Computed values

PBEsol on r²SCAN geometries run on an extra Ru atom in hydrogenated amorphous silicon nitride (SiN:H) with 20% H, charge +4, Fermi level at mid-gap, mean over cells' lowest sites (remark: not checked against measurements; the glass is a bond-switching model; charge or spin leaves the guest in some cells; an electronic state is unsure) finished: solution energy referenced to bulk Ru = 9.20 eV, insertion energy relative to an isolated Ru atom = 1.44 eV